Computed values

Within r²SCAN, RbCuF4 (#14) is found to have a formation energy of -2.2 eV/atom.

Within r²SCAN, V5Mn4P4 (I4/m) is found to have a formation energy of -0.7 eV/atom.